Calculated properties

Formula	Space group	Method	Density of electronic states g(E) within roughly 0.4 eV on either side of the Fermi level [states/eV per atom]
HfNiGe	Pnma	GGA-PBEsol	0.397